MgZnSiO4 (Imma), under biaxial strain of -1.6% in the (001) plane by rigid-ion Morse (force field) => mean atomic volume 9.8 Å3/atom
InAlB2N4 (R3m) by LAK => reciprocal of the direction-averaged inverse hole effective mass 0.850 m₀